RbMn4AsTe3 (Cmcm)
functional: r2SCAN+rVV10
total magnetic moment per atom: 0.00 μ_B/atom

Ca2Sc2CAs2 (I4/mmm)
functional: r²SCAN
total magnetic moment per atom: 0.00 μ_B/atom

Pd3O2(P2O7) (C2/m)
functional: r²SCAN
remark: the magnetic order is undecided
total magnetic moment per atom: 0.01 μ_B/atom

Ca4MgO5 (R-3m)
functional: HSE
total magnetic moment per atom: 0.00 μ_B/atom

Sn2(PO4)I (Ama2)
functional: r2SCAN+rVV10
total magnetic moment per atom: 0.00 μ_B/atom

Li5Fe3F12 (P1)
functional: r2SCAN+U
remark: the magnetic order is undecided
total magnetic moment per atom: 0.25 μ_B/atom

LiZn2BO4 (Pmn21)
functional: r²SCAN
total magnetic moment per atom: 0.00 μ_B/atom

LaMoAsO (P4/nmm)
functional: r²SCAN
total magnetic moment per atom: 0.00 μ_B/atom